Computed values

A nearest-neighbor V_Hf–V_O pair in HfSiO4 [#141] (charge -3, spin 1/2, about Cs symmetry, nucleus: Hf with 8 O at 2.11 to 2.26 Å, 3.65 Å from the atom with the most spin) was studied in HSE (remark: the isotropic part lacks core polarization), where its isotropic hyperfine coupling constant of ¹⁷⁷Hf equals 31.3 MHz and its ¹⁷⁷Hf anisotropic hyperfine parameter b (A∥ = a + 2b) equals 2.23 MHz.

Within scalar-relativistic MP2, an isolated pair of neutral Mn and Bi atoms (lowest electronic state found, relative to the separate atoms) (remark: not checked against measurements; lacks spin-orbit coupling, which matters here) is found to have a V(r = 1.8 Å) of 7.130 eV, a V(r = 2 Å) of 2.952 eV, a V(r = 2.2 Å) of 0.877 eV and a V(r = 2.4 Å) of 0.090 eV.

gaseous PHF2 (name: difluorophosphine) was studied in ωB97X-D3(BJ), where its ZPE equals 0.399 eV.

The reaction C4H10O3P* + H2 → BuPO3H2 + H* at a full inhibitor layer of butylphosphonic acid (bound by BuPO3H2 + OH* → PC4H10O3* + H2O; 3.3 per nm²) on a-HfO2 slab with 6.7 surface OH per nm² (1.19 nm² surface unit cell, gas-phase pressure of 10 Pa) was studied in transition-state theory on optB88-vdW//r²SCAN+rVV10 (remark: r2SCAN+rVV10 missed its lab check on layers' densities and losses; one patch of a glass that a learned potential made), where its Ea(from adsorbed state, 250 °C) in the Arrhenius rate law equals 1.99 eV, its decadic logarithm of the rate coefficient in s⁻¹ for reaction out of the adsorbed state at 250 °C equals -10.7 and its log10 of the probability of reaction per gas-surface collision at 250 °C equals -31.6.

CHNH on Ru(10-11) was studied in r²SCAN+rVV10//rev-vdW-DF2 (remark: the same calculation in rev-vdW-DF2 missed its lab check), where its E_form (ref. CH4(g), NH3(g), H2(g)) equals 0.22 eV.

Within r²SCAN+rVV10, the reaction Si-Si + HF → Si-F + H-Si of one molecule with one Si-Si bond in SiOₓ glass (x = 1.75, simulated as Si40O70) (at one representative 2.32 Å bond, attacked Si coordinated to 3 O and 1 Si, leaving Si coordinated to 3 O and 1 Si at 104°, 114° and 115° to that bond) (remark: the glass is a bond-switching model) is found to have a zero-point vibrational energy correction for the pre-reactive complex with respect to the separated molecule and glass of 0.07 eV and a change in zero-point energy on reaction (from the free molecule and the empty glass) of 0.08 eV.

Within rev-vdW-DF2, free-standing 2H-WSe2 ML with Nb at one W site and an H atom adsorbed beside it (remark: the same atoms are lower as another defect; such values missed their lab check) is found to have a (0/-1) level relative to the valence band maximum of 1.76 eV, a (0/-1) level's depth below the conduction band minimum of -0.16 eV and an absolute (0/-1) transition level (vacuum level = 0) of -3.55 eV.

Within r²SCAN on r²SCAN+rVV10 geometries, a Ru atom (in O3Ru; bonded to 3 O, and to 2 Cu of the surface) of the adsorbed product of the step RuO4 → RuO3* + O* on clean Cu(111) (adsorbate coverage of 1.14 per nm²) (remark: the product may have lower forms) is found to have a ground-state partial charge on Ru from Bader analysis of 1.26 e, an atoms-in-molecules (AIM) charge on Ru with the core vacancy present and its charge counted of 0.88 e and an adsorbate's uptake of Bader electrons in response to core ionisation (overstates the charge transfer) of 1.15.

the electron-attachment-induced fragmentation of vapor-phase MoO2FCl into MoO2F⁻ and neutral Cl was studied in r²SCAN-D4//ωB97X-D3(BJ) (remark: not checked against measurements), where its reaction threshold energy from thermochemistry at 0 K equals 2.37 eV.

An Al_i center in ZB InP (in the q = +3 charge state) was studied in GGA-PBEsol, where its onsite force constant Φii of the aluminum atom along any direction equals 7.4 eV/Å².

A surface Mo atom (bonded to H and 10 Mo, and to 3 C of the adsorbate; 0.2 Å above the adsorbate-free surface's top heavy atom) beside reacted Mo(C6H6)2 (split into C12H11Mo (on Mo) and H (on Mo)) on clean Mo(110) (adsorbate coverage of 0.89 per nm²) was studied in RPBE ΔSCF on r²SCAN+rVV10 geometries (remark: its lab check passed, but had no case like this; other products may be lower), where its Mo 3d5/2 BE (vs. EF, one-point calibration to experiment) equals 227.93 eV and its Mo 3d5/2 binding energy shift relative to the substrate peak equals 0.03 eV.

Within r²SCAN, silicon-doped InAs (F-43m) with a dopant concentration of 2.8×10²⁰ atoms/cm³ (1.56% of the arsenic replaced) (regular array of uncharged dopant atoms, r2SCAN+rVV10-optimized cell of the undoped host, spin-orbit effects omitted) (remark: not checked against measurements) is found to have a dopant-induced VB edge shift (host-core reference) of 0.059 eV, a valence-band-edge spectral weight after doping of 94 %, a Si-projected weight of the valence-band edge of 2.9 %, a ΔE_CBM (doped minus undoped, host cores aligned) of 0.049 eV, a spectral weight retained by the conduction band edge of 99 % and a Si contribution to the conduction band minimum of 0.6 %.

The O atom (of those within 4 Å) whose 1s level changes most at interstitial H (charge -1) in amorphous InGaO_x (In/Ga = 3/1) was studied in r²SCAN (remark: such values missed their lab check; a learned potential made the glass; some sites aren't minima in HSE06; some sites include a lasting rearrangement of the glass; most sites probably have a lower form), where its size of the quadrupole coupling C_Q of ¹⁷O (mean over the 4 sites where it's bonded to 4 In) equals 2.70 MHz.

Within r²SCAN, an O atom (neighbours Ga at 1.90 Å (which has 5 O), In at 2.12 Å (5 O), In at 2.17 Å (5 O), In at 2.35 Å (5 O); 3.16 Å from the defect) at an O vacancy (charge +2; the missing O was bonded to 2 In and 2 Zn; nearest metals In at 2.0 Å, Zn at 2.4 Å, In at 2.7 Å, Zn at 2.8 Å and In at 3.4 Å) in amorphous In-Ga-Zn oxide (In:Ga:Zn = 4:1:1) (remark: such values missed their lab check; a learned potential made the glass; includes a lasting rearrangement of the glass) is found to have a NQCC C_Q for ¹⁷O of 2.64 MHz and an EFG asymmetry parameter η of 0.33.

Within HSE, Al on La's site in hexagonal La2O3 [P-3m1] (charge -1, spin 1/2, about Cs symmetry, nucleus: La with 7 O at 2.34 to 2.77 Å, 4.09 Å from the atom with the most spin, mean of 2 alike) (remark: the cell is far too small for this state) is found to have a spin density integrated over the atom's Voronoi cell of 0.003 electrons, a d-orbital spin population in the atom's PAW sphere of 0.002 electrons and a f-electron spin density integrated over the atomic PAW sphere of 0.001 electrons.

wurtzite AlN co-doped with Mg (25% of cation sites) and Sn (25% of cation sites) (stress-free, Al24Mg12Sn12N48 SQS supercell, one configuration) was studied in r²SCAN+rVV10, where its volume per cation equals 24.01 Å3, its c/a axial ratio equals 1.597 and its mean u parameter equals 0.3822.